DFT results

* amorphous In-Zn oxide (In:Zn = 1:5), In atom (bonded to 6 O at 2.10 to 2.39 Å), defect-free, quenched sample 2: LAK on r2SCAN geometries (remark: such values missed their lab check, which had only other elements; a learned potential made the glass) quadrupole coupling C_Q of ¹¹⁵In 145 MHz
* HfO2 (monoclinic, (001) orientation) on SiO2 (amorphous), O vacancy (charge -1; spin moment 1 μB; 0.2 Å into the monoclinic HfO2 from the interface; nearest its centre are Si at 1.4 Å, O at 2.0 Å and Hf at 2.0 Å) in a stack: PBEsol on HSE06 geometries (remark: atoms' shifts narrowly missed their lab check; one small model of the interface) initial-state Si 2p binding-energy shift caused by the defect (one atom 1.4 Å from the defect's centre) -1.18 eV, initial-state O 1s binding-energy shift caused by the defect (one atom 2.0 Å from the defect's centre) -0.31 eV, initial-state Hf 4f binding-energy shift caused by the defect (one atom 2.0 Å from the defect's centre) -0.46 eV, initial-state Hf 4f binding-energy shift caused by the defect (one atom 2.4 Å from the defect's centre) -0.74 eV, initial-state O 1s binding-energy shift caused by the defect (one atom 2.6 Å from the defect's centre) -0.24 eV, initial-state O 1s binding-energy shift caused by the defect (one atom 2.8 Å from the defect's centre, the lower in value of 2 sorts there) -1.09 eV
* the reaction CH3NC* → CH3* + CN* on Mo/N-terminated β-Mo2N(001): rev-vdW-DF2 (remark: this method missed its lab check) activation barrier from the adsorbed reactant 1.33 eV
* amorphous Si3N4 with 4.3 NH2 and 4.3 NH per 100 Å² of surface, reaction [C4H8O]* + Ru(PhEt)(Et-chd) → [C4H8O]Ru(PhEt)* + Et-chd (Ru(PhEt)(Et-chd) = (1-ethyl-1,4-cyclohexadiene)(ethylbenzene)ruthenium) at a full inhibitor layer of butanal (bound by butanal → C4H8O*; 0.9 per nm²), at a gas pressure of 10 Pa, in a 1.16 nm² simulation cell: transition-state theory on r2SCAN+rVV10 (remark: not checked against measurements; a spectator ligand has slipped on or left its metal; from a constrained structure, not a true saddle; its edge-sharing tetrahedra may be unusually reactive; one patch of a glass that a learned potential made; the constraint may raise the top; the slab has a lower form; with estimated vibrations) log10 of the net rate per site in s⁻¹, ignoring competing reactions (150 °C) -32.8, log10 of the net rate per site in s⁻¹, ignoring competing reactions (250 °C) -26.5, log10 of the net rate per site in s⁻¹, ignoring competing reactions (350 °C) -22.2
* hafnium zirconium oxide HfZrO4 (space group Pc), O vacancy complexed with an O vacancy, polar orthorhombic structure, (001) planes alternately occupied by hafnium and zirconium, +2 charge state, first oxygen site having 2 Hf neighbors at 2.04–2.13 Å and 1 Zr at 2.17 Å, the second having 2 Hf at 2.12–2.24 Å and 2 Zr at 2.15–2.26 Å: DFT-r2SCAN (remark: such values missed their lab check) initial-state O 1s binding-energy shift from the perfect crystal (one atom 1.7 Å from the defect's centre) 0.84 eV, initial-state O 1s binding-energy shift from the perfect crystal (one atom 1.8 Å from the defect's centre) 0.56 eV, initial-state O 1s binding-energy shift from the perfect crystal (one atom 2.7 Å from the defect's centre) 0.30 eV, initial-state O 1s binding-energy shift from the perfect crystal (one atom 2.9 Å from the defect's centre) 0.63 eV, initial-state O 1s binding-energy shift from the perfect crystal (one atom 3.1 Å from the defect's centre) 0.67 eV, initial-state O 1s binding-energy shift from the perfect crystal (one atom 3.4 Å from the defect's centre) 0.34 eV
* amorphous multicomponent oxide with In, Ga and Zn cations in a mole ratio of 3:1:2, O atom (bonded to 2 Ga and 1 Zn at 1.83 to 1.96 Å), sample 1, generated by quenching, no defect introduced: HSE06 on r2SCAN geometries (remark: such values missed their lab check; a learned potential made the glass) quadrupole coupling C_Q of ¹⁷O 5.53 MHz
* low-density a-InGaZnO4 (ρ = 5.24 g/cm³), O atom (bonded to 2 Ga and 1 Zn; 3.05 Å from the defect) at an O vacancy holding one H (charge +1; as H on metal; the missing O was bonded to 2 In and 2 Zn; nearest metals Zn at 1.7 Å, In at 2.3 Å, Zn at 2.4 Å, In at 2.8 Å and Zn at 4.3 Å): HSE06 on r2SCAN geometries (remark: such values missed their lab check; a learned potential made the glass; includes a lasting rearrangement of the glass) quadrupole coupling C_Q of ¹⁷O 3.97 MHz
* (Mg, Ge)-codoped w-AlN with Mg on 8.33% and Ge on 8.33% of cation sites, σ = 0, single SQS configuration, Al40Mg4Ge4N48: DFT (LDA) (remark: the same calculation in r2SCAN+rVV10 missed its lab check) optical permittivity perpendicular to c 4.59, optical permittivity along c 4.82